Task: estimate the r2SCAN+rVV10 result for non-crystalline B75N15Si10 (ρ = 2.356 g/cm³) (remark: a learned potential made the glass).
Answer: constant-volume specific heat (harmonic approximation, 100 K) 0.194 J/g·K, constant-volume specific heat (harmonic approximation, 150 K) 0.408 J/g·K, constant-volume specific heat (harmonic approximation, 200 K) 0.630 J/g·K, constant-volume specific heat (harmonic approximation, 250 K) 0.834 J/g·K, constant-volume specific heat (harmonic approximation, 300 K) 1.01 J/g·K and constant-volume specific heat (harmonic approximation, 400 K) 1.27 J/g·K

Q: What does r2SCAN+rVV10 give for non-crystalline In2O3-Ga2O3-MgO-ZnO (molar ratio 41.2:26.9:20.2:11.8) (remark: a learned potential made the glass)?
A: The constant-volume specific heat (harmonic approximation, 500 K) is 0.499 J/g·K and the constant-volume specific heat (harmonic approximation, 600 K) is 0.514 J/g·K.

Task: estimate the r2SCAN meta-GGA result for a-Fe58B35Co7 (remark: a learned potential made the glass).
Answer: constant-volume specific heat (harmonic approximation, 100 K) 0.221 J/g·K, constant-volume specific heat (harmonic approximation, 150 K) 0.335 J/g·K, constant-volume specific heat (harmonic approximation, 200 K) 0.412 J/g·K, constant-volume specific heat (harmonic approximation, 250 K) 0.464 J/g·K, constant-volume specific heat (harmonic approximation, 300 K) 0.500 J/g·K and constant-volume specific heat (harmonic approximation, 400 K) 0.544 J/g·K

Task: estimate the r2SCAN+rVV10 result for non-crystalline La0.39Hf0.33Zr0.28O0.85N0.64 (remark: a learned potential made the glass).
Answer: constant-volume specific heat (harmonic approximation, 500 K) 0.351 J/g·K and constant-volume specific heat (harmonic approximation, 600 K) 0.360 J/g·K

Q: What does r2SCAN+rVV10 give for non-crystalline SnO2-ZnO (49 mol% ZnO, balance SnO2) (remark: a learned potential made the glass)?
A: The constant-volume specific heat (harmonic approximation, 100 K) is 0.184 J/g·K, the constant-volume specific heat (harmonic approximation, 150 K) is 0.268 J/g·K, the constant-volume specific heat (harmonic approximation, 200 K) is 0.333 J/g·K, the constant-volume specific heat (harmonic approximation, 250 K) is 0.381 J/g·K, the constant-volume specific heat (harmonic approximation, 300 K) is 0.415 J/g·K and the constant-volume specific heat (harmonic approximation, 400 K) is 0.459 J/g·K.

Task: estimate the r2SCAN meta-GGA result for a-B30Co70 (remark: a learned potential made the glass).
Answer: constant-volume specific heat (harmonic approximation, 500 K) 0.520 J/g·K and constant-volume specific heat (harmonic approximation, 600 K) 0.531 J/g·K

Q: What does r2SCAN+rVV10 give for non-crystalline In2O3-SnO2-ZnO (34.4 mol% SnO2 and 9.4 mol% ZnO, balance In2O3) (remark: a learned potential made the glass)?
A: The constant-volume specific heat (harmonic approximation, 500 K) is 0.424 J/g·K and the constant-volume specific heat (harmonic approximation, 600 K) is 0.436 J/g·K.

Q: What does r2SCAN meta-GGA give for a-Co90Zr10 (remark: a learned potential made the glass)?
A: The constant-volume specific heat (harmonic approximation, 100 K) is 0.231 J/g·K, the constant-volume specific heat (harmonic approximation, 150 K) is 0.305 J/g·K, the constant-volume specific heat (harmonic approximation, 200 K) is 0.341 J/g·K, the constant-volume specific heat (harmonic approximation, 250 K) is 0.361 J/g·K, the constant-volume specific heat (harmonic approximation, 300 K) is 0.372 J/g·K and the constant-volume specific heat (harmonic approximation, 400 K) is 0.385 J/g·K.

Task: estimate the r2SCAN+rVV10 result for non-crystalline ZnO-Ga2O3-SnO2-WO3 (molar ratio 49.4:17.6:16.5:16.5) (remark: a learned potential made the glass).
Answer: constant-volume specific heat (harmonic approximation, 500 K) 0.493 J/g·K and constant-volume specific heat (harmonic approximation, 600 K) 0.510 J/g·K

Q: What does r2SCAN+rVV10 give for non-crystalline Al2O3-Na2O (molar ratio 71:29) (remark: a learned potential made the glass)?
A: The constant-volume specific heat (harmonic approximation, 100 K) is 0.305 J/g·K, the constant-volume specific heat (harmonic approximation, 150 K) is 0.482 J/g·K, the constant-volume specific heat (harmonic approximation, 200 K) is 0.628 J/g·K, the constant-volume specific heat (harmonic approximation, 250 K) is 0.744 J/g·K, the constant-volume specific heat (harmonic approximation, 300 K) is 0.835 J/g·K and the constant-volume specific heat (harmonic approximation, 400 K) is 0.961 J/g·K.

Q: What does r2SCAN meta-GGA give for a-Ni50Si32Co18 (remark: a learned potential made the glass; some cells are partly ordered)?
A: The constant-volume specific heat (harmonic approximation, 500 K) is 0.488 J/g·K and the constant-volume specific heat (harmonic approximation, 600 K) is 0.494 J/g·K.

Task: estimate the r2SCAN+rVV10 result for non-crystalline Nb2O5-WO3-SiO2 (molar ratio 50.4:36.1:13.5) (remark: a learned potential made the glass; the cells have voids).
Answer: constant-volume specific heat (harmonic approximation, 100 K) 0.186 J/g·K, constant-volume specific heat (harmonic approximation, 150 K) 0.272 J/g·K, constant-volume specific heat (harmonic approximation, 200 K) 0.339 J/g·K, constant-volume specific heat (harmonic approximation, 250 K) 0.389 J/g·K, constant-volume specific heat (harmonic approximation, 300 K) 0.428 J/g·K and constant-volume specific heat (harmonic approximation, 400 K) 0.481 J/g·K

Q: What does r2SCAN+rVV10 give for non-crystalline Se43As29Ge28 (remark: a learned potential made the glass)?
A: The constant-volume specific heat (harmonic approximation, 500 K) is 0.321 J/g·K and the constant-volume specific heat (harmonic approximation, 600 K) is 0.323 J/g·K.

Task: estimate the r2SCAN+rVV10 result for non-crystalline HfO2-Al2O3 (molar ratio 96.4:3.6) (remark: a learned potential made the glass).
Answer: constant-volume specific heat (harmonic approximation, 100 K) 0.116 J/g·K, constant-volume specific heat (harmonic approximation, 150 K) 0.173 J/g·K, constant-volume specific heat (harmonic approximation, 200 K) 0.219 J/g·K, constant-volume specific heat (harmonic approximation, 250 K) 0.253 J/g·K, constant-volume specific heat (harmonic approximation, 300 K) 0.279 J/g·K and constant-volume specific heat (harmonic approximation, 400 K) 0.311 J/g·K

Q: What does r2SCAN+rVV10 give for non-crystalline SiO2-La2O3-BaO (molar ratio 59.4:14.3:26.3) (remark: a learned potential made the glass)?
A: The constant-volume specific heat (harmonic approximation, 100 K) is 0.204 J/g·K, the constant-volume specific heat (harmonic approximation, 150 K) is 0.284 J/g·K, the constant-volume specific heat (harmonic approximation, 200 K) is 0.345 J/g·K, the constant-volume specific heat (harmonic approximation, 250 K) is 0.393 J/g·K, the constant-volume specific heat (harmonic approximation, 300 K) is 0.431 J/g·K and the constant-volume specific heat (harmonic approximation, 400 K) is 0.487 J/g·K.

Task: estimate the r2SCAN+rVV10 result for non-crystalline Ta2O5-HfO2-SiO2 (molar ratio 63.9:27.9:8.2) (remark: a learned potential made the glass).
Answer: constant-volume specific heat (harmonic approximation, 500 K) 0.351 J/g·K and constant-volume specific heat (harmonic approximation, 600 K) 0.364 J/g·K

Task: estimate the r2SCAN+rVV10 result for non-crystalline Se68As32 (remark: a learned potential made the glass).
Answer: constant-volume specific heat (harmonic approximation, 100 K) 0.227 J/g·K, constant-volume specific heat (harmonic approximation, 150 K) 0.268 J/g·K, constant-volume specific heat (harmonic approximation, 200 K) 0.289 J/g·K, constant-volume specific heat (harmonic approximation, 250 K) 0.299 J/g·K, constant-volume specific heat (harmonic approximation, 300 K) 0.306 J/g·K and constant-volume specific heat (harmonic approximation, 400 K) 0.312 J/g·K

Task: estimate the r2SCAN+rVV10 result for amorphous C47Si46H7 at 2.418 g/cm³ (remark: a learned potential made the glass; the glass is under strong stress).
Answer: constant-volume specific heat (harmonic approximation, 100 K) 0.179 J/g·K, constant-volume specific heat (harmonic approximation, 150 K) 0.358 J/g·K, constant-volume specific heat (harmonic approximation, 200 K) 0.528 J/g·K, constant-volume specific heat (harmonic approximation, 250 K) 0.673 J/g·K, constant-volume specific heat (harmonic approximation, 300 K) 0.790 J/g·K and constant-volume specific heat (harmonic approximation, 400 K) 0.956 J/g·K

Q: What does r2SCAN meta-GGA give for amorphous Co45B35Fe20 (remark: a learned potential made the glass)?
A: The constant-volume specific heat (harmonic approximation, 500 K) is 0.554 J/g·K and the constant-volume specific heat (harmonic approximation, 600 K) is 0.567 J/g·K.

Task: estimate the r2SCAN+rVV10 result for non-crystalline SnO2-Al2O3 (molar ratio 80.2:19.8) (remark: a learned potential made the glass).
Answer: constant-volume specific heat (harmonic approximation, 100 K) 0.159 J/g·K, constant-volume specific heat (harmonic approximation, 150 K) 0.252 J/g·K, constant-volume specific heat (harmonic approximation, 200 K) 0.328 J/g·K, constant-volume specific heat (harmonic approximation, 250 K) 0.388 J/g·K, constant-volume specific heat (harmonic approximation, 300 K) 0.433 J/g·K and constant-volume specific heat (harmonic approximation, 400 K) 0.491 J/g·K

Q: What does r2SCAN meta-GGA give for a-Co60Y22Fe18 (remark: a learned potential made the glass)?
A: The constant-volume specific heat (harmonic approximation, 100 K) is 0.241 J/g·K, the constant-volume specific heat (harmonic approximation, 150 K) is 0.306 J/g·K, the constant-volume specific heat (harmonic approximation, 200 K) is 0.336 J/g·K, the constant-volume specific heat (harmonic approximation, 250 K) is 0.352 J/g·K, the constant-volume specific heat (harmonic approximation, 300 K) is 0.361 J/g·K and the constant-volume specific heat (harmonic approximation, 400 K) is 0.371 J/g·K.

Q: What does r2SCAN+rVV10 give for amorphous Si89Mg11 oxide (remark: a learned potential made the glass)?
A: The constant-volume specific heat (harmonic approximation, 100 K) is 0.267 J/g·K, the constant-volume specific heat (harmonic approximation, 150 K) is 0.421 J/g·K, the constant-volume specific heat (harmonic approximation, 200 K) is 0.550 J/g·K, the constant-volume specific heat (harmonic approximation, 250 K) is 0.658 J/g·K, the constant-volume specific heat (harmonic approximation, 300 K) is 0.748 J/g·K and the constant-volume specific heat (harmonic approximation, 400 K) is 0.886 J/g·K.

Task: estimate the r2SCAN+rVV10 result for non-crystalline Si0.8Al0.2O0.41N (remark: a learned potential made the glass).
Answer: constant-volume specific heat (harmonic approximation, 100 K) 0.178 J/g·K, constant-volume specific heat (harmonic approximation, 150 K) 0.334 J/g·K, constant-volume specific heat (harmonic approximation, 200 K) 0.477 J/g·K, constant-volume specific heat (harmonic approximation, 250 K) 0.602 J/g·K, constant-volume specific heat (harmonic approximation, 300 K) 0.707 J/g·K and constant-volume specific heat (harmonic approximation, 400 K) 0.864 J/g·K

Q: What does r2SCAN+rVV10 give for amorphous Sb32Ge25Ga13S30 (remark: a learned potential made the glass)?
A: The constant-volume specific heat (harmonic approximation, 100 K) is 0.211 J/g·K, the constant-volume specific heat (harmonic approximation, 150 K) is 0.259 J/g·K, the constant-volume specific heat (harmonic approximation, 200 K) is 0.284 J/g·K, the constant-volume specific heat (harmonic approximation, 250 K) is 0.299 J/g·K, the constant-volume specific heat (harmonic approximation, 300 K) is 0.307 J/g·K and the constant-volume specific heat (harmonic approximation, 400 K) is 0.316 J/g·K.

Task: estimate the r2SCAN+rVV10 result for non-crystalline HfO2-SiO2-ZrO2-Ta2O5 (molar ratio 79:9.2:9.2:2.6) (remark: a learned potential made the glass).
Answer: constant-volume specific heat (harmonic approximation, 500 K) 0.351 J/g·K and constant-volume specific heat (harmonic approximation, 600 K) 0.364 J/g·K

Task: estimate the r2SCAN meta-GGA result for amorphous Co75Hf14B11 (remark: a learned potential made the glass).
Answer: constant-volume specific heat (harmonic approximation, 100 K) 0.189 J/g·K, constant-volume specific heat (harmonic approximation, 150 K) 0.251 J/g·K, constant-volume specific heat (harmonic approximation, 200 K) 0.285 J/g·K, constant-volume specific heat (harmonic approximation, 250 K) 0.305 J/g·K, constant-volume specific heat (harmonic approximation, 300 K) 0.318 J/g·K and constant-volume specific heat (harmonic approximation, 400 K) 0.332 J/g·K

Task: estimate the r2SCAN+rVV10 result for non-crystalline HfO2-TiO2-Nb2O5 (molar ratio 70.5:24.2:5.3) (remark: a learned potential made the glass).
Answer: constant-volume specific heat (harmonic approximation, 100 K) 0.134 J/g·K, constant-volume specific heat (harmonic approximation, 150 K) 0.202 J/g·K, constant-volume specific heat (harmonic approximation, 200 K) 0.257 J/g·K, constant-volume specific heat (harmonic approximation, 250 K) 0.298 J/g·K, constant-volume specific heat (harmonic approximation, 300 K) 0.329 J/g·K and constant-volume specific heat (harmonic approximation, 400 K) 0.368 J/g·K

Task: estimate the r2SCAN+rVV10 result for non-crystalline B0.8H0.2 (ρ = 1.748 g/cm³) (remark: a learned potential made the glass; the alloy has partly unmixed).
Answer: constant-volume specific heat (harmonic approximation, 100 K) 0.191 J/g·K, constant-volume specific heat (harmonic approximation, 150 K) 0.431 J/g·K, constant-volume specific heat (harmonic approximation, 200 K) 0.717 J/g·K, constant-volume specific heat (harmonic approximation, 250 K) 1.00 J/g·K, constant-volume specific heat (harmonic approximation, 300 K) 1.26 J/g·K and constant-volume specific heat (harmonic approximation, 400 K) 1.66 J/g·K

Task: estimate the r2SCAN+rVV10 result for non-crystalline Ge40Se38Te22 (remark: a learned potential made the glass).
Answer: constant-volume specific heat (harmonic approximation, 500 K) 0.282 J/g·K and constant-volume specific heat (harmonic approximation, 600 K) 0.283 J/g·K

Q: What does r2SCAN+rVV10 give for non-crystalline B20C27H35N18 (ρ = 2.820 g/cm³) (remark: a learned potential made the glass; the glass is under strong stress)?
A: The constant-volume specific heat (harmonic approximation, 500 K) is 1.50 J/g·K and the constant-volume specific heat (harmonic approximation, 600 K) is 1.75 J/g·K.

Q: What does r2SCAN+rVV10 give for non-crystalline Si0.79B0.21O1.29N0.41 (remark: a learned potential made the glass; the cells have voids)?
A: The constant-volume specific heat (harmonic approximation, 500 K) is 1.01 J/g·K and the constant-volume specific heat (harmonic approximation, 600 K) is 1.08 J/g·K.

Task: estimate the r2SCAN+rVV10 result for non-crystalline In2O3-Al2O3 (molar ratio 60:40) (remark: a learned potential made the glass).
Answer: constant-volume specific heat (harmonic approximation, 500 K) 0.529 J/g·K and constant-volume specific heat (harmonic approximation, 600 K) 0.549 J/g·K